| Compound | Space group | System | Method | Remark | Specific surface energy [J/m^2] |
|---|---|---|---|---|---|
| AgNaF2 | R-3m, #166 | (10-14) face | r2SCAN | - | 0.35 |
| B3AsP2 | P3m1, #156 | (11-20) face | r²SCAN+rVV10 | - | 1.71 |
| ordered La2Te1.5S1.5 | Pmc2_1, #26 | (001) face | r²SCAN+rVV10 | may be polar | 0.82 |
| MgHf3N4 | P63/mmc | (10-11) surface | r2SCAN | - | 2.13 |
| ZnMgSeS | P3m1, #156 | (11-20) face | r2SCAN | - | 0.51 |
| Hg10CuGdSe4S8 | P1, #1 | (01-1) face | r²SCAN+rVV10 | - | 0.44 |
| ordered In0.2Ga0.8Sb | Cmc2_1, #36 | (310) face | r2SCAN | - | 0.47 |
| ZnGa2GeP4 | I-42m | (102) surface | r2SCAN | - | 0.92 |
| Co3B | Pnma | (121) surface | r2SCAN | - | 2.64 |
| WO3 | P2_1/c, #14 | (110) face | r²SCAN+U+rVV10 | - | 0.78 |
| Ti4Be2C5 | P-3m1 | (01-14) surface | r2SCAN | - | 1.90 |
| Al3Hf2C4 | P6_3/mmc, #194 | (0001) face | r2SCAN | - | 1.69 |